With r2SCAN+rVV10, we obtain for ZnSiAsP (space group I2₁2₁2₁, #24) a splitting between the lowest and next conduction bands at the conduction band minimum of 0.58 eV, a minimum energy spacing between the highest and second-highest valence bands near the band edge of 0.02 eV, an effective hole mass m_h* along the direction of smallest mass of 0.39 m0, a hole effective mass in the heaviest direction of 0.46 m0, an energy separation between the VBM and the opposite-spin valence band edge of 0.00 eV and a splitting between the top two valence bands at the VBM of 0.07 eV.

With r2SCAN+rVV10, we obtain for Bi5Ta3O15 (space group Pnc2) a heat of formation of -2.21 eV per atom.

Calculations on a dilute W solute in YHf₃N₄ (space group P6₃/mmc, #194) with r2SCAN yield a solution energy of W of 2.13 eV, a W solution enthalpy at saturation of 2.13 eV and a relaxation volume of the W solute of -2.3 Å3.

Calculations on ScMoB₂ (space group Amm2, #38) with r2SCAN yield a shear modulus of elasticity of 169 GPa and a Young's modulus of 398 GPa.

Calculations on TbThC (space group R3m, #160) with r2SCAN+D4 (remark: 4f levels left out) yield a calculated E_g of 0.00 eV.

With r2SCAN, we obtain for TiTa3 (space group Fm-3m) a ρ of 13.73 g/cm^3, an energy above the convex hull of competing phases of 62 meV per atom, a cohesive energy per atom of 7.08 eV per atom and a N(E_F) of 1.37 per eV per atom.

Calculations on Sc₇Hg₂Te₂ (space group Imm2, #44) with r2SCAN yield a ρ of 6.14 g/cm^3, an energy above the convex hull of competing phases of 37 meV per atom, a cohesive energy per atom of 3.75 eV per atom and a N(E_F) of 0.75 per eV per atom.

Calculations on V_Se⁰ in K₂HfSe₃ (space group C2/m, #12) (Se-rich) with r2SCAN+rVV10 yield an E_form of 4.50 eV.

Calculations on Mg5Ta3N8 (space group R-3m) with r2SCAN yield a ρ of 7.78 g/cm^3, an energy above the convex hull of competing phases of 36 meV per atom, a cohesive energy per atom of 5.72 eV per atom and a N(E_F) of 0.16 per eV per atom.

Calculations on the (10-10) surface of TiS (space group P63/mmc) with PBEsol yield a work function φ of 4.02 eV.

Calculations on BaZn(BO₃)F (space group P6̄, #174) with r2SCAN+rVV10 yield a ρ of 4.95 g/cm^3, an energy above the convex hull of competing phases of 8 meV per atom and a cohesive energy per atom of 5.66 eV per atom.

Calculations on AgCuCdSnSe₄ (space group I4̄, #82) with HSE06 yield a volume per atom of 26.5 A^3/atom.

With HSE06, as a correction to r2SCAN+rVV10, we obtain for the (010) facet of Na₂MgSiO₄ (space group Pc, #7) (remark: about 0.4 eV less on a face of like energy) an ionization energy (HSE06) of 6.60 eV and an electron affinity χ calculated with HSE06 of 0.87 eV.

With HSE06, we obtain for Ba₂P₂O₇ (space group Pnma, #62) a calculated smallest direct band-gap energy E_g,dir of 7.04 eV and a calculated band gap in the presence of spin-orbit coupling of 7.04 eV.

Calculations on the (010) facet of Lu₂Ni₂In (space group Cmmm, #65) with RPA, on RPBE's structures yield a RPA adsorption energy of CO of -1.48 eV.

With r2SCAN, we obtain for Co2VSi (space group Fm-3m) a heat of formation of -0.47 eV per atom.

With r2SCAN+U, we obtain for B-site ordered inverse spinel NiFe₂O₄ (space group P4₁22, #91) a bulk elastic modulus of 198 GPa. Experiment gives NiFe2O4 (Fd-3m) a bulk modulus of 198.2 GPa.

With r2SCAN, we obtain for Gd3GaO (space group Pm-3m) a bulk elastic modulus of 85 GPa.

With r2SCAN, we obtain for monoclinic NaSbS₂ (space group C2/c, #15) a ρ of 3.57 g/cm^3, an energy above the convex hull of competing phases of -59 meV per atom and a cohesive energy per atom of 3.18 eV per atom. Experiment gives NaSbS2 (β, NaCl type, high-temperature modification, Fm-3m) a density of 3.6 g/cm³ (X-ray density).

With HSE06, we obtain for Sc12Al11SbN24 (space group P1) (no spin) a heat of formation of -1.48 eV per atom.

Calculations on Mn₁₆Si₁₅O₄₅(CO₃) (space group P1, #1) with r2SCAN+U yield a shear modulus of elasticity of 44 GPa and a Young's modulus of 111 GPa.

Calculations on Lu₁₆Cu₁₅CrO₄₈ (space group P1, #1) with r2SCAN+U yield a bulk elastic modulus of 155 GPa.

Calculations on CuAlP2S6 (space group R3) with r2SCAN+rVV10 yield a heat of formation of -0.55 eV per atom.

With r2SCAN, we obtain for Ba₅OS₄ (space group I4, #79) a ρ of 4.45 g/cm^3, an energy above the convex hull of competing phases of 60 meV per atom and a cohesive energy per atom of 4.92 eV per atom.

With PBEsol, we obtain for the (112) facet of ZrFeP (space group Pnma, #62) (no spin) a work function φ of 4.01 eV.

With r2SCAN+U+rVV10, we obtain for MnCrO₃(SeO₃) (space group P2₁, #4) a sliding barrier ΔE_slide of 17.84 meV Å⁻² and an interlayer sliding barrier (at the harder gap if there are two) of 17.84 meV Å⁻².

Calculations on the (101̄) facet of Ga₇MoSi₈O₂₈ (space group P1, #1) with r2SCAN yield a surface energy σ of 1.14 J m⁻².

Calculations on interstitial As in Ca3SiO (space group Pnma) with a hydrogen-like model (on r2SCAN's band mass) (remark: a hydrogen-like estimate) yield a defect acceptor level above the valence band edge of 0.00 eV and a depth of the defect's deepest level from the nearer band edge of 0.00 eV.

Calculations on Sb₂TeSe₂ (space group R3̄m, #166) with the study of doping limits (r2SCAN+rVV10, against HSE06's band edges) yield a depth of the n-type pinning level below the bottom of the conduction band of 0.37 eV, a lowest Fermi level attainable by p-type doping, referenced to the VBM of -0.16 eV and a lower of the two doping limits, each measured into the gap from its band edge of -0.16 eV.

Calculations on Sr₂BiVO₆ (space group Cmc2₁, #36) with HSE06 yield a volume per atom of 16.7 A^3/atom.

With r2SCAN, we obtain for LaNi₂ZnAl₄ (space group Immm, #71) a shear modulus of elasticity of 58 GPa and a Young's modulus of 146 GPa.

Calculations on the (120) facet of Zr₃Si (space group P4₂/n, #86) with PBEsol yield a work function φ of 3.74 eV.